Simulation summary

Formula; Space group; Method; Colour CIELAB (L*); Colour CIELAB (a*); Colour CIELAB (b*); Colour CIELAB (C*)
tetragonal LaMg4Zn2; #136; r2SCAN; 88; -1; 8; 8
orthorhombic La2Pd3Ge; #69; r2SCAN; 74; 4; -1; 4
trigonal AuInTe; #156; r2SCAN+rVV10; 81; 1; -6; 6
tetragonal Ti2AgAl; #123; r2SCAN; 78; 1; -2; 2
Mg5Rh6Sn; Cmmm; r2SCAN; 79; 1; 3; 3
trigonal SrGe2; #164; r2SCAN; 74; 0.00; 0.00; 1
TiMn2AlC2; P63/mmc; r2SCAN; 78; -3; 5; 6
tetragonal BaPd4P2; #136; r2SCAN; 72; 1; 4; 4